A15 V3Ge in Pm-3n by DFT (PBEsol) → V spin moment 0.00 Bohr magnetons
intermetallic HfAg in P4/nmm by vdW-DF3-opt2 → E_f -0.1 eV/atom
magnesium chromium oxide MgCr2O4 in Fd-3m by r²SCANh (remark: in its own antiferromagnetic order) → magnetic moment per atom 0.0 Bohr magnetons per atom
praseodymium boride PrB6 in Pm-3m by vdW-DF3-opt2 → E_f -0.5 eV/atom